{"formula": "As4 Cd5 Rb2", "sg": "Cmcm, No. 63", "case": "Cd-site Ag (site 3 of 3), site fraction 1/20", "xc": "r²SCAN", "lattice constant a [Å]": 12.48, "lattice constant b [Å]": 7.612, "lattice constant c [Å]": 12.56, "mean distance from the doped site to its 4 nearest neighbours [Å]": 2.744, "change in volume per atom [%]": -0.670}
{"formula": "Cu1 S4 Zr2", "sg": "I4_1/amd, No. 141", "xc": "r²SCAN", "lattice constant a [Å]": 7.356, "lattice constant c [Å]": 10.40}
{"formula": "Cd2 O7 P2", "sg": "P-1, No. 2", "xc": "r²SCAN", "lattice constant a [Å]": 6.623, "lattice constant b [Å]": 6.653, "lattice constant c [Å]": 6.799}
{"formula": "C15 TiCr2", "case": "Ti-site Sb, 25% Sb doping", "xc": "r²SCAN", "lattice constant a [Å]": 6.847, "mean distance from the doped site to its 16 nearest neighbours [Å]": 2.880, "change in volume per atom [%]": 1.038}